* isolated neutral Li–Zr atom pair, lowest-energy spin-unrestricted solution found: scalar-relativistic r²SCAN expectation value of S² (0.1 Å apart) 8.75, expectation value of S² (0.125 Å apart) 8.75, expectation value of S² (0.15 Å apart) 8.75, expectation value of S² (0.2 Å apart) 8.75, expectation value of S² (0.25 Å apart) 8.75, expectation value of S² (0.3 Å apart) 8.75